DFT results

Formula, System, Theory, Remark, Result
ferroelectric o-phase (Pca21) HfO2 (001) layer between two grounded V (110) contacts, "8 cation planes thick, bcc V strained to fit the film, abrupt single-domain model, polarization counted from cubic fluorite", r2SCAN+rVV10, not checked against measurements, out-of-plane electric field in the film (negative if it opposes the polarization) -1.8 MV/cm
reaction Rh(C2H4)2(Cp)* → Rh(cyclo[CCHCHCHCH])(C2H4)2* + H* on Rh(100), -, harmonic transition-state theory on r2SCAN+rVV10//rev-vdW-DF2, "the same calculation in rev-vdW-DF2 missed its lab check on barriers; an adsorbate's ring lies on the surface, and has nearly left its metal; the barrier may be far too high, as the path may not begin at the reactant's lowest pose", "log10 of the forward rate constant in s⁻¹ (200 °C) 10.0; log10 of the forward rate constant in s⁻¹ (300 °C) 10.4; log10 of the forward rate constant in s⁻¹ (400 °C) 10.7; log10 of the backward rate constant in s⁻¹ (300 °C, per site at unit coverages) 3.8"
a-In-Zn-O (cation ratio In:Zn = 1:1), "O atom (bonded to 2 In and 2 Zn at 1.97 to 2.27 Å), defect-free, quenched sample 5", r2SCAN, such values missed their lab check; a learned potential made the glass, quadrupole coupling C_Q of ¹⁷O 2.28 MHz; field-gradient asymmetry η 0.82
InSb (F-43m) with Te on 6.25% of the Sb sites (9.0×10²⁰ cm⁻³), "periodic array of neutral dopants, at the undoped r2SCAN+rVV10 lattice, no spin-orbit coupling", r2SCAN, not checked against measurements, "band velocity relative to the undoped band's (corrected for the array's band folding, at the Fermi surface) 0.98; spectral weight kept by the unfolded band (at the Fermi surface) 95 %; share of the band on Te (at the Fermi surface) 3.9 %; share of the band on the replaced atom before doping (at the Fermi surface) 2.9 %"
a-Ga-Zn-O (cation ratio Ga:Zn = 5:1), "Ga atom (bonded to 5 O at 1.83 to 2.25 Å), defect-free, quenched sample 4", r2SCAN, such values missed their lab check; a learned potential made the glass, quadrupole coupling C_Q of ⁷¹Ga 24.4 MHz; field-gradient asymmetry η 0.79
CH3OH(ads) → CH3O(ads) + H(ads) on acetylacetonate-covered Ir(111) (1.9 ligands/nm²), "1.61 nm² cell, acac: acetylacetonate", RPBE//rev-vdW-DF2, "the barrier may be too high, as the path starts above the reactants' lowest state; the reactant is unbound in this method, so this means little", activation barrier from the adsorbed reactant 0.61 eV
H-covered Ge(111), "reaction GeH3SiH3(g) + H* → SiH3* + GeH4(g) (exchange with a surface group; the two bonds swap partners) at a surface Ge atom, 1.25 nm² cell", HSE06-D3(BJ)//r2SCAN+rVV10, not checked against measurements, "adsorption energy before reaction (negative if bound) -0.36 eV; reaction energy (from the separated reactants to the separated products) -0.37 eV; reaction energy (from the separated reactants to the adsorbed products, before desorption) -0.62 eV; desorption energy of the gaseous product 0.25 eV"
fivefold-coordinated site on GaF3(01-12), "reaction Ga(dmae)2* + F* → Ga vacancy + GaF(dmae)2(g) (dmae = 2-dimethylaminoethoxide) at a top Ga atom (originally bonded to 5 F), 2.01 nm² cell", r2SCAN+rVV10, not checked against measurements; a state may be metastable, desorption energy of the etch product 5.93 eV